Simulation summary

Co(MeCp)2 adsorbed on bare Cu(111), coverage 1.14 per nm², intact by r2SCAN+rVV10 => shortest nonbonded distance from adsorbate H to surface Cu 2.54 Å, largest change in Co-C bond length on adsorption -0.069 Å, largest change in C-C bond length on adsorption 0.015 Å